1. isolated slab with 4 metal-atom layers built from bulk ferroelectric Pca21 Hf0.5Zr0.5O2 in the (111) orientation, polar axis c, Hf and Zr in alternate planes, with 1 × (F⁻ added on the positive face and O replaced by F on the negative face) per 45 Å² cell: one-shot HSE06 on r²SCAN+rVV10 orbitals and geometries (remark: not checked against measurements; the k-mesh can miss a band edge) ionisation energy (polarization's positive face) 8.15 eV, ionisation energy (polarization's negative face) 7.77 eV, electron affinity (polarization's positive face) 2.57 eV, electron affinity (polarization's negative face) 2.19 eV, calculated band gap (counting any surface states) 5.58 eV
2. a free-standing (110) film of 5 cation layers cut from polar orthorhombic (Pca21) ZrO2, polar axis c, bare: one-shot HSE06 on r²SCAN+rVV10 orbitals and geometries (remark: this method missed its lab check; the k-mesh can miss a band edge) ionisation energy (from the bulk band edge, face with the higher vacuum level) 6.97 eV, ionisation energy (from the bulk band edge, face with the lower vacuum level) 6.85 eV
3. isolated slab with 5 metal-atom layers built from bulk ferroelectric Pca21 HfO2 in the (111) orientation, polar axis c, in-plane lattice relaxed, with areas as cut, bare: r²SCAN+rVV10 (remark: not checked against measurements; the k-mesh can miss a band edge) ionisation energy (polarization's positive face) 4.97 eV, ionisation energy (polarization's negative face) 7.37 eV, electron affinity (polarization's positive face) 2.13 eV, electron affinity (polarization's negative face) 4.52 eV, calculated band gap (counting any surface states) 2.85 eV